Simulation summary

InTaS2 (P63/mmc); r2SCAN; shear modulus G 29 GPa; Young's modulus 74 GPa
Cs2Cu2HfTe4 (C222); r2SCAN+rVV10; shear modulus G 17 GPa; Young's modulus 42 GPa
La3SbO3 (C2/m); r2SCAN+rVV10; shear modulus G 36 GPa; Young's modulus 95 GPa
Cr5As3 (Pnma); r2SCAN+rVV10; shear modulus G 30 GPa; Young's modulus 82 GPa
Sr3Al2O5Cl2 (I4/mmm), no spin; r2SCAN; shear modulus G 48 GPa; Young's modulus 113 GPa
Yb3Pd4Ge4 (Immm); PBE; shear modulus G 44.4 GPa; Young's modulus 116 GPa
bilayer Ruddlesden-Popper Sr3Mo2O7; PBE; shear modulus G 63.9 GPa; Young's modulus 168 GPa
CoHfF6 (P-1); r2SCAN+U; shear modulus G 48.6 GPa; Young's modulus 123 GPa